{"formula": "non-crystalline In–Ga–Zn oxide with [In]:[Ga]:[Zn] = 1:1:4", "case": "random atom, free of defects", "xc": "r2SCAN ΔSCF", "remark": "not checked against measurements; a learned potential made the glass", "In 3d binding energy minus its mean over In atoms in the defect-free film, highest of 8 sites [eV]": 0.35, "In 3d XPS BE shift variability between sites (1 SD, n = 8) [eV]": 0.24, "mean shift in O 1s core-electron binding energy (ΔCEBE) across 32 sites, measured from the oxygen average in the defect-free film [eV]": -0.03, "O 1s core-level binding energy shift relative to the O average in the defect-free film (minimum over 32 sites) [eV]": -0.64, "O 1s binding energy minus its mean over O atoms in the defect-free film, highest of 32 sites [eV]": 0.82, "O 1s XPS BE shift variability between sites (1 SD, n = 32) [eV]": 0.35}
{"formula": "α-cristobalite SiO2(101) with 4.9 single silanols per nm²", "case": "C atom (in C6H20HfN3O3Zr; bonded to 3 H and N; one of 6 alike) of the adsorbed product of the step Zr-O-H* + Hf(NMe2)4 → Zr-O-Hf(NMe2)3* + HNMe2 (earlier: ZrCl4 binds at O-H and loses Cl as HCl, then H2O replaces the grafted group's Cl with OH, releasing HCl (three times)), coverage 0.61 per nm²", "xc": "HSE06 ΔSCF on r2SCAN+rVV10 geometries", "remark": "its lab check passed, but had no case like this; the product may have lower forms", "C 1s core-electron binding energy (CEBE) from the adsorbate-free substrate's vacuum level on a scale anchored to one measured line [eV]": 290.77}
{"formula": "bare NiAl(110)", "case": "Cl atom (bonded to Ni and 2 Al of the surface) of reacted SiH3Cl (split into SiH3 (on Ni) and Cl (on Al and Ni)), coverage 1.08 per nm²", "xc": "RPBE ΔSCF on r2SCAN+rVV10 geometries", "remark": "not checked against measurements; other products may be lower", "Cl 2p3/2 core-electron binding energy shift (ΔCEBE) relative to Cl bound to Si in an isolated SiH₃Cl molecule once the adsorbate-free substrate's work function is added [eV]": -2.83}
{"formula": "CH₂C(CH₂)N(ads) on CoSi₂(111) with Si termination", "xc": "optB88-vdW//rev-vdW-DF2", "remark": "the same calculation in rev-vdW-DF2 missed its lab check", "energy of formation from CH₄(g), NH₃(g) and H₂(g) [eV]": 2.90}
{"formula": "gas-phase complex formed between MoOCl₃ and NH₃ prior to the addition step that gives Mo(NH₂)(OH)Cl₃", "case": "doublet spin state", "xc": "PW6B95-D3(BJ)//ωB97X-D3(BJ)", "remark": "not checked against measurements", "relative enthalpy ΔH at 298 K (isolated reactants taken as zero) [kJ/mol]": -120.5}
{"formula": "amorphous In-Ga-Zn oxide (In:Ga:Zn = 1:1:2)", "case": "O atom (bonded to 1 In, 1 Ga and 1 Zn; 2.91 Å from the defect) at interstitial H (charge -1; as a hydroxyl; nearest metals Zn at 2.6 Å, Zn at 2.6 Å, Ga at 2.6 Å, Ga at 2.6 Å and In at 2.9 Å)", "xc": "DFT-r2SCAN", "remark": "not checked against measurements; a learned potential made the glass; metals trap two of the electrons, and in HSE06 such forms are almost never as stable as charge +1; includes a lasting rearrangement of the glass; without the cell's charged background, about 0.2 eV higher per unit of positive charge; with the core hole its sign may differ", "ΔEB(O 1s, initial state) with respect to the pristine-film O average [eV]": -0.22, "initial-state oxygen 1s core-electron binding energy minus that of the same atom without the defect [eV]": -0.57}
{"formula": "Si_3≡C• defect near the interface of SiO₂ on the polar faces of 4H-SiC", "case": "in the 4H-SiC, 0.9 Å away from interface 2 with SiO₂, C face (0001̄)", "xc": "HISS", "remark": "one site in one model; shallow levels aren't counted", "trap charge state in equilibrium with EF at Ev of 4H-SiC [e]": 0.00, "stable charge q for a Fermi energy at the 4H-SiC conduction-band edge [e]": -1}
{"formula": "clean Cu(111)", "case": "inhibitor layer of thiophene (bound by thiophene → C4H3S* + ½ H2), 1.48 nm² supercell, coverage of 0.7 molecules/nm²", "xc": "r2SCAN+rVV10", "work function (WF) [eV]": 4.43}
{"formula": "CuCl2(001)", "case": "ligand transfer Cl* + H(Me2amd) → Me2amd* + HCl (Me2amd = N,N'-dimethylacetamidinate), which hands Me2amd to a top Cu atom (originally bonded to 4 Cl), 1.67 nm² cell", "xc": "r2SCAN+rVV10", "remark": "a lower magnetic state may exist; its electronic state is in doubt; the saddle may be that of another motion", "Bader charge on the reacting Cl atom in the transition state [e]": -0.32, "Bader charge on the reacting H atom in the transition state [e]": 0.33}
{"formula": "ligand-exchange pathway from WOF₄ + Zn(C₂H₅)₂ to WO(C₂H₅)F₃ + Zn(C₂H₅)F in the gas phase", "xc": "PW6B95-D3(BJ)//ωB97X-D3(BJ) (ωB97X-V for some structures)", "remark": "not checked against measurements", "activation enthalpy at 298 K relative to the separated reactants on the singlet surface [kJ/mol]": 7.5}
{"formula": "CNH₂* → CNH* + H* on Ir(111)", "xc": "harmonic transition-state theory on rev-vdW-DF2", "remark": "this method missed its lab check on barriers", "log10 kf(200 °C) in s⁻¹": -0.6, "log10 kf(300 °C) in s⁻¹": 1.6, "log10 kf(400 °C) in s⁻¹": 3.2, "lg(k_rev/s⁻¹) at 300 °C, site-normalised, unit coverages": 3.6}
{"formula": "B2 AlRu", "case": "Li-for-Al substitution", "xc": "RPBE", "remark": "not checked against measurements", "defect relaxation volume [Å^3]": -1.2, "biaxial strain coefficient of the formation energy, (001) plane, tensile strain positive [meV/%]": 15, "strain derivative of the defect formation energy under uniaxial tension along [100] [meV/%]": 5}
{"formula": "Ga-doped rocksalt Al₀.₆₇Sc₀.₃₃N with 50% of the cation sites substituted", "case": "zero stress, one Ga₂₄Sc₁₆Al₈N₄₈ special quasirandom structure (SQS)", "xc": "DFT-r2SCAN", "a-axis length [Å]": 4.299}
{"formula": "reaction Al(CH3CH(CH2)CH3)3* + TiCpCl3* → Al(CH3CH(CH2)CH3)3Cl* + TiCpCl2* on Al-terminated γ-TiAl(110)", "xc": "harmonic transition-state theory on optB88-vdW//rev-vdW-DF2", "remark": "the same calculation in rev-vdW-DF2 missed its lab check on barriers; the program warned about an electronic state; only an estimate, as no saddle converged", "lg(k_rev/s⁻¹) at 300 °C, site-normalised, unit coverages": -1.5}
{"formula": "gas-phase dissociation NiCpH → NiCp + H", "xc": "ωB97M-V//ωB97X-D3(BJ)", "remark": "not checked against measurements", "BDE(0 K) [eV]": 2.75}
{"formula": "Mo", "sg": "No. 229", "case": "tungsten on the molybdenum sublattice at the γus configuration for (110) slip by 1/2[11̄1]", "xc": "PBEsol on r2SCAN geometries", "remark": "not checked against measurements", "segregation energy at the site closest to the fault plane (negative = bound) [eV]": 0.044, "ΔE_seg (most favorable site near the fault, negative = segregation favored) [eV]": 0.003}